Simulation summary

Calculations on La$_3$MgBi$_5$ [P6$_3$/mcm, no. 193] with r²SCAN+rVV10 yield a magnetization M of 0.0 μB/atom.